formula	symmetry	method	result
LuBiTe3	R3m	r2SCAN+rVV10	volumetric mass density 7.57 g/cm^3; formation energy with respect to competing phases 23 meV/atom; E_coh 3.82 eV/atom
Cr3N2	R-3c	r2SCAN	formation enthalpy -0.5 eV/atom